{"compound": "Hf(NEtMe)4 adsorbed on fluorinated bixbyite Y2O3(111), with 3.1 bridging F per nm²", "system": "coverage 0.52 per nm², intact", "method": "rev-vdW-DF2//r²SCAN+rVV10", "remark": "not checked against measurements", "Ead (negative values indicate attraction to the surface) [eV]": -1.66}
{"compound": "C₂H₄ adsorbed at aminated monoclinic HfO₂(001) (bridging NH₂: 3.8 nm⁻², bridging OH: 3.8 nm⁻²)", "system": "coverage 0.95 per nm², intact", "method": "ωB97M-V//r²SCAN+rVV10", "remark": "not checked against measurements; the surface is metastable, as it has a lower form", "Ead (negative values indicate attraction to the surface) [eV]": -0.39}
{"compound": "atomic I adsorbed on Ni-terminated δ-Ni2Si(100) (axes b < a < c) precovered with 2.9 PF3 per nm²", "system": "1.05 nm² cell", "method": "rev-vdW-DF2", "remark": "this method missed its lab check on clean surfaces", "adsorption energy, with more negative values meaning stronger binding [eV]": -2.90, "ΔE_ads relative to the clean surface (positive = weaker adsorption) [eV]": 0.21}
{"compound": "HCHO adsorbed on Ir(111) precovered with 1.9 (EtCp) per nm²", "system": "1.61 nm² cell", "method": "rev-vdW-DF2", "remark": "this method missed its lab check on clean surfaces", "adsorption energy, with more negative values meaning stronger binding [eV]": -1.01}